YAu4Zn3 (R-3m), (10-10) surface, 3.8 Å film
functional: hybrid DFT (HSE06)
remark: doubtful: it includes the strain energy of another functional's geometry
surface energy γ: 1.02 J/m²

orthorhombic CaVO3 (Pnma), (100) surface, 10.6 Å film
functional: hybrid DFT (HSE06)
ionisation energy: 4.86 eV

Fe2NiTe2, Co substituting for Fe in a sheet, 1 in 8
functional: DFT (LDA)
remark: doubtful: it includes the strain energy of another functional's geometry
energy of substitution: -0.01 eV

Hf2TiN2O3 (Amm2), neutral Hf-on-Ti antisite, 48-atom cell
functional: hybrid DFT (HSE06)
calculated largest gap near E_F: 3.379 eV
calculated occupied-unoccupied gap: 3.379 eV